Zr₃Si in P4₂/n, NSP calculation
functional: DFT-r2SCAN
calculated density: 6.06 g/cm³
atomization energy per atom: 6.03 eV/atom
DOS at the Fermi level: 1.02 per eV per atom

V₃Mn₂Mg₁₀O₁₅ in Cm
functional: r2SCAN+U
calculated density: 4.26 g/cm³
decomposition energy ΔEd (compound minus competing phases): 31 meV atom⁻¹

Bi₃W in Pmma
functional: r2SCAN+rVV10
calculated density: 11.54 g/cm³
decomposition energy ΔEd (compound minus competing phases): 81 meV atom⁻¹
atomization energy per atom: 3.93 eV/atom
DOS at the Fermi level: 0.48 per eV per atom

GeTaO₄ in P2₁2₁2₁
functional: DFT-r2SCAN
calculated density: 5.85 g/cm³
decomposition energy ΔEd (compound minus competing phases): 79 meV atom⁻¹
atomization energy per atom: 6.27 eV/atom

Nb₃Ge₅ in Immm, NSP calculation
functional: DFT-r2SCAN
calculated density: 7.97 g/cm³
atomization energy per atom: 5.13 eV/atom
DOS at the Fermi level: 0.332 per eV per atom

CoPd5Pb2Bi2Se4 in P2/m
functional: DFT-r2SCAN
calculated density: 9.67 g/cm³
atomization energy per atom: 3.58 eV/atom
DOS at the Fermi level: 0.266 per eV per atom

Ni₂Y₂O₅ in P-1
functional: r2SCAN+U
calculated density: 5.56 g/cm³
decomposition energy ΔEd (compound minus competing phases): 110 meV atom⁻¹

Ga₂Fe₃Hf₃Si in P-62m
functional: DFT-r2SCAN
calculated density: 10.41 g/cm³
decomposition energy ΔEd (compound minus competing phases): 47 meV atom⁻¹
atomization energy per atom: 5.28 eV/atom
DOS at the Fermi level: 0.55 per eV per atom